* wurtzite zinc(II) oxide [P6₃mc, #186], N–vacancy complex (NO–VZn), charge +1, spin 1, about C1 symmetry, nucleus: Zn with 3 O at 1.92 to 1.94 Å and 1 N at 2.16 Å, 2.16 Å from the atom with the most spin: DD-PBE0 on HSE06 geometries quadrupole coupling eQVzz/h of ⁶⁷Zn 31.3 MHz, net spin on the atom (in its Voronoi cell) 0.054 electrons
* indium gallium zinc oxide [P2/m, #10], Ga–Zn complex (GaZn–ZnGa), Ga and Zn ordered in rows, charge +1, spin 1/2, about C1 symmetry, nucleus: Zn with 4 O at 1.93 to 2.05 Å, part of the defect, 2.49 Å from the atom with the most spin: HSE06 quadrupole coupling eQVzz/h of ⁶⁷Zn 10.3 MHz, field-gradient asymmetry η 0.34, net spin on the atom (in its Voronoi cell) 0.009 electrons, net s spin on the atom (in its PAW sphere) -0.006 electrons, net p spin on the atom (in its PAW sphere) -0.006 electrons, net d spin on the atom (in its PAW sphere) 0.023 electrons